crystal; case; functional; remark; result
α-cristobalite SiO2(101) surface with 4.9 single silanols/nm²; "etch step (*O)SiF3 + CHF3(g) → *OCHF2 + SiF4(g) (CHF3 breaking the last Si-O back bond; once the site has reacted with 2 HF), 1.63 nm² slab model"; transition-state theory on r²SCAN+rVV10; this method missed its lab check on barriers; "log₁₀ of the barrier-crossing rate (s⁻¹ per free site) from the gas phase at 25 °C and 1 Torr -35.4; log₁₀ of the barrier-crossing rate (s⁻¹ per free site) from the gas phase at 250 °C and 1 Torr -20.3; log₁₀ of the barrier-crossing rate (s⁻¹ per free site) from the gas phase at 600 °C and 1 Torr -12.1; log₁₀[k(25 °C)/s⁻¹] for reaction from the adsorbed complex -30.7; log₁₀[k(250 °C)/s⁻¹] for reaction from the adsorbed complex -13.3; log₁₀[k(600 °C)/s⁻¹] for reaction from the adsorbed complex -4.0"
amorphous phase of InGaZnO4 (3 K/ps quench); Ga atom (bonded to 4 O at 1.84 to 1.94 Å), quenched structure 4, no defects; LAK on r²SCAN geometries; "such values missed their lab check; a learned potential made the glass"; NQCC C_Q for Ga-71 17.2 MHz
one Mo adatom on Si(111):Cl (one Cl on each surface Si); -; transition-state theory on HSE06//r²SCAN+rVV10 with r²SCAN+rVV10's prefactor; "the same calculation in r2SCAN+rVV10 missed its lab check on barriers; it has partly or wholly broken a bond of the surface; assumes that the spin changes freely along the path"; "Γ_hop per path in the easiest direction at 25 °C 54 s⁻¹; Γ_hop per path in the easiest direction at 100 °C 9600 s⁻¹; Γ_hop per path in the easiest direction at 250 °C 3.5e+06 s⁻¹; Γ_hop per path in the easiest direction at 400 °C 9.4e+07 s⁻¹"
non-crystalline Si4O5N2; one H2O molecule, TS geometry, bottleneck site of one supercell, within a ring formed by 8 Si, 4 N and 4 O atoms, centred 1.59 Å from the closest atom of the undistorted network, shortest contact H···O = 1.38 Å; r²SCAN+rVV10; "a learned potential made the glass; for the intact gas, which may also react with the glass"; "7th highest harmonic vibrational wavenumber of the guest in the rigid glass 610 cm-1; 8th highest harmonic vibrational wavenumber of the guest in the rigid glass 460 cm-1"